First-principles data

We ran r²SCAN on an interstitial tantalum atom (Ta_i) in zircon-type ZrSiO4 (remark: this charge state isn't settled) and found that its nearest-neighbour Ta–O distance, charge state -2 is 2.20 angstrom and its nearest-neighbour Ta–O distance, charge state -3 is 2.20 angstrom.